Computed values

GFN1-xTB (tight binding) gives a sheet of WSSe (under an in-plane biaxial strain of +1.5%) a calculated energy band gap of 1.81 eV.